First-principles data

Q: What does r²SCAN+rVV10 give for TlZnI3 (C2/m)?
A: The mean distance from the Tl site to its 3 nearest neighbours is 3.470 Å.